Computed values

## RuCpEt(CO)2 adsorbed on α-cristobalite SiO2(101) with 4.9 single silanols per nm², coverage 0.61 per nm², intact
r2SCAN+rVV10 results
distortion energy of the surface on adsorption: 0.20 eV
E$_{def}$(adsorbate): 0.02 eV
interaction energy between the deformed adsorbate and the deformed surface: -1.00 eV
non-local van der Waals contribution to the adsorption energy: -0.38 eV